Calculated properties

## thermal ALD of Co on Co(0001) from CoH(PF3)4, then chd, doses: 10 Pa for 2 s then 100 Pa for 10 s, with 5 s purges, chd: 1,3-cyclohexadiene
a mean-field microkinetic model on optB88-vdW//rev-vdW-DF2 (worse than guessing on published processes) results
remark: this model missed its lab check; unlimited, CVD-like growth from an endless supply of gas, with solid C favoured
net Co gain per ALD cycle at a substrate temperature of 200 °C: 0.98 atoms/nm²